First-principles data

[HISS] hexagonal Nb2V3Al [P63/mmc]: density of states within about 0.4 eV of the Fermi energy = 0.779 states/eV per atom
[GGA-PBEsol] Ti2PdNiSi4 [Pm]: density of states within about 0.4 eV of the Fermi energy = 0.434 states/eV per atom
[GGA-PBEsol] B2 RhAl [Pm-3m], Co substituting for Rh, 1 in 16: density of states within about 0.4 eV of the Fermi energy = 0.341 states/eV per atom
[r2SCAN+rVV10] CoCuIn2 [P6/mmm], neutral In-on-Co antisite, 36-atom cell: density of states within about 0.4 eV of the Fermi energy = 0.375 states/eV per atom, spin polarization near E_F = -22.21 %, M_tot per cell = 11.07 μB, largest atomic spin magnetic moment = 1.589 μB
[HSE06] cubic ScHfRuCo [F-43m], Ni replacing Co, 1 of 8 replaced (remark: doubtful: the cells may be in different spin or electronic states, so their differences needn't come from the stated change): density of states within about 0.4 eV of the Fermi energy = 0.339 states/eV per atom, M_tot per cell = 3.916 μB
[r2SCAN+D3(BJ)] monoclinic Sr3Ag2In9 [C2/m]: density of states within about 0.4 eV of the Fermi energy = 0.251 states/eV per atom
[r2SCAN+rVV10] MgZr12Al3 [P4/mmm], Ni substituting for Al (site 2 of 2), 1 in 6: density of states within about 0.4 eV of the Fermi energy = 0.921 states/eV per atom
[LDA] Al5BN3As3 [P3m1], neutral B-on-Al antisite (site 1 of 5), 48-atom cell: density of states within about 0.4 eV of the Fermi energy = 0.118 states/eV per atom
[optB88-vdW] hexagonal YRh4Ga6 [P-6m2]: density of states within about 0.4 eV of the Fermi energy = 0.405 states/eV per atom
[HSE06] Ti4ZnInN2 [P-6m2], neutral Ti interstitial, 32-atom cell: density of states within about 0.4 eV of the Fermi energy = 0.367 states/eV per atom
[r2SCAN+D3(BJ)-ATM] monoclinic ScCu9Al2 [C2/m], neutral Cu vacancy (7-fold site), simulation box of 36 atoms (remark: doubtful: a label or description may not fit the structure that was computed): density of states within about 0.4 eV of the Fermi energy = 0.422 states/eV per atom
[r²SCAN] rhombohedral Y8SbAs3Te4 [R-3m], neutral antisite Sb on the As sublattice, simulation box of 32 atoms: density of states within about 0.4 eV of the Fermi energy = 0.365 states/eV per atom
[optPBE-vdW] Cu2Sb-type manganese aluminum germanide, Si replacing Ge, 1 of 8 replaced: density of states within about 0.4 eV of the Fermi energy = 0.532 states/eV per atom, spin polarization near E_F = -40.74 %, M_tot per cell = 13.98 μB, largest atomic spin magnetic moment = 1.827 μB
[r²SCAN] Au14CuGe [Amm2], neutral Ge-on-Au antisite (site 4 of 7), 32-atom cell: density of states within about 0.4 eV of the Fermi energy = 0.309 states/eV per atom
[SG4] trigonal Ta5Mo4 [P-3m1], vanadium replacing Ta (site 3 of 3), 1 of 20 replaced: density of states within about 0.4 eV of the Fermi energy = 0.829 states/eV per atom
[WC] tetragonal MgRh2Ni [I-4m2], neutral antisite Mg on the Rh sublattice (site 1 of 2), simulation box of 32 atoms: density of states within about 0.4 eV of the Fermi energy = 1.012 states/eV per atom
[GAM] ZrCo2BSi [I4mm]: density of states within about 0.4 eV of the Fermi energy = 0.574 states/eV per atom
[MS0] BaPtGa3 [I4mm], neutral Pt vacancy, 25-atom cell: density of states within about 0.4 eV of the Fermi energy = 0.460 states/eV per atom
[AM05] magnetite (Fe3O4) [Fd-3m], Zr substituting for Fe (4-fold site), 1 in 12: density of states within about 0.4 eV of the Fermi energy = 0.806 states/eV per atom, spin polarization near E_F = -42.76 %, M_tot per cell = 48.95 μB, largest atomic spin magnetic moment = 3.922 μB
[HSE12] AlB2-type niobium diboride, Ga replacing Nb, 4.17% Ga-doped: density of states within about 0.4 eV of the Fermi energy = 0.267 states/eV per atom
[GGA-PBEsol] trigonal Ti2W7 [P-3m1], vanadium replacing W (next to 4 Ti and 10 W), 1 of 28 replaced: density of states within about 0.4 eV of the Fermi energy = 0.742 states/eV per atom
[MGGAC] RuWO5 [Pmma]: density of states within about 0.4 eV of the Fermi energy = 0.192 states/eV per atom
[BEEF-vdW] tetragonal Y3ZnAl2 [P4/mmm], Ga replacing Al, 1 of 8 replaced: density of states within about 0.4 eV of the Fermi energy = 0.602 states/eV per atom
[GGA-PBEsol] ScZrTe [P4/nmm], W substituting for Sc, 1 in 8: density of states within about 0.4 eV of the Fermi energy = 0.734 states/eV per atom
[r²SCAN] LiBa3Ru2O9 [P-3m1]: density of states within about 0.4 eV of the Fermi energy = 0.623 states/eV per atom
[r2SCAN+SOC] cubic RuCu3Al8 [Pm-3m], Zn replacing Cu, 1 of 6 replaced: density of states within about 0.4 eV of the Fermi energy = 0.389 states/eV per atom
[GGA-PBEsol] pyrite-type ruthenium dioxide, Y replacing Ru, 1 of 8 replaced: density of states within about 0.4 eV of the Fermi energy = 0.590 states/eV per atom
[HSE06] cubic Ba2TaNbO6 [Fm-3m]: density of states within about 0.4 eV of the Fermi energy = 0.231 states/eV per atom
[HSE06] cubic Co4GaSe8 [F-43m]: density of states within about 0.4 eV of the Fermi energy = 0.317 states/eV per atom
[HSE06] tetragonal Ag2CuAl [P4mm]: density of states within about 0.4 eV of the Fermi energy = 0.216 states/eV per atom
[GGA-PBEsol] rhombohedral K2FeRuO6 [R3m]: density of states within about 0.4 eV of the Fermi energy = 0.298 states/eV per atom, spin polarization near E_F = -13.26 %, largest atomic spin magnetic moment = 1.163 μB
[vdW-DF-C09] tetragonal NbPd12Al3 [P4/mmm], Zn replacing Pd (site 2 of 5), 4.17% Zn-doped: density of states within about 0.4 eV of the Fermi energy = 0.379 states/eV per atom